Calculations on Pt$_{9}$Zn$_{2}$In intermetallic (space group P4/mmm) with DFT (r2SCAN) yield an average QTAIM atomic volume of Pt of 16.8 Å3, an average QTAIM atomic volume of Zn of 9.8 Å3 and an average QTAIM atomic volume of In of 12.6 Å3.
With DFT (r2SCAN), we obtain for La2Pd4Pt2P (space group I4/mmm) an average QTAIM atomic volume of La of 19.3 Å3, an average QTAIM atomic volume of Pd of 18.5 Å3, an average QTAIM atomic volume of Pt of 21.7 Å3 and an average QTAIM atomic volume of P of 13.2 Å3.
Calculations on BZO (BaZrO$_{3}$) (space group R-3) with DFT (r2SCAN) yield an average QTAIM atomic volume of Ba of 23.9 Å3, an average QTAIM atomic volume of Zr of 10.5 Å3 and an average QTAIM atomic volume of O of 15.8 Å3.
Calculations on the cesium beryllium scandium fluoride CsBe$_{2}$ScF$_{8}$ (space group R-3) with DFT (r2SCAN) yield an average QTAIM atomic volume of Cs of 37.5 Å3, an average QTAIM atomic volume of Be of 1.3 Å3, an average QTAIM atomic volume of Sc of 8.1 Å3 and an average QTAIM atomic volume of F of 16.5 Å3.